Simulation summary

We ran DFT-PBE on C5 Nb1 Ta4 (space group R3̄m, rhombohedral) (-2% uniaxial strain along [0001]) and found that its lattice parameter a is 3.185 angstrom, its cell parameter along the c axis is 38.01 angstrom, its ρ is 13.07 g/cc, its mean nearest-neighbour distance is 2.230 angstrom, its minimum distance from Ta to its nearest neighbors is 2.222 angstrom and its maximum first-shell Ta–neighbour separation r_max is 2.236 angstrom. When Cu2O (space group Pn-3m) is calculated with DFT (LDA), the lattice parameter a is 4.167 angstrom, the ρ is 6.570 g/cc and the mean nearest-neighbour distance is 1.804 angstrom. Experiment gives it a = 4.27 Å (cubic, 300 K) and a density of 6 g/cm³ (293 to 298 K).